Simulation summary

SnBa<sub>2</sub>S<sub>4</sub> (space group Ama2) by r2SCAN -> effective mass of electrons 0.56 m_0
AlZnPSe (space group R3m) by HSE06 -> lowest zone-center optical phonon frequency (negative if imaginary) 83.16 cm^-1